{"compound": "cubic yttrium sesquioxide", "system": "H_{i}-H_{i} associate, charge -1, spin 1/2, about C3 symmetry, nucleus: H with 6 O at 2.40 to 2.54 Å and 4 Y at 2.45 to 2.49 Å, part of the defect and with the most spin", "method": "r²SCAN on HSE06 geometries", "remark": "this charge is never the stable one", "isotropic ¹H hyperfine coupling a [MHz]": 1111, "axial ¹H hyperfine coupling b (A∥ = a + 2b) [MHz]": 0.92, "net spin on the atom (in its Voronoi cell) [electrons]": 0.588}
{"compound": "MgO", "space_group": "Fm-3m", "system": "Sc on Mg's site next to interstitial H, charge +1, spin 1/2, about C3v symmetry, nucleus: H with 4 O at 1.74 to 1.98 Å, 3 Mg at 1.88 Å and 1 Sc at 1.93 Å, part of the defect and with the most spin", "method": "PBEsol on HSE06 geometries", "remark": "this charge is never the stable one", "isotropic ¹H hyperfine coupling a [MHz]": 902, "axial ¹H hyperfine coupling b (A∥ = a + 2b) [MHz]": 3.28, "net spin on the atom (in its Voronoi cell) [electrons]": 0.404}
{"compound": "zinc-blende boron nitride", "system": "C_{B}-H_{i} associate, charge -1, spin 1/2, about Cs symmetry, nucleus: H with 1 C at 1.03 Å, part of the defect, 1.03 Å from the atom with the most spin", "method": "r²SCAN on HSE06 geometries", "remark": "this charge is never the stable one", "isotropic ¹H hyperfine coupling a [MHz]": -7.80, "axial ¹H hyperfine coupling b (A∥ = a + 2b) [MHz]": 18.7, "net spin on the atom (in its Voronoi cell) [electrons]": 0.011}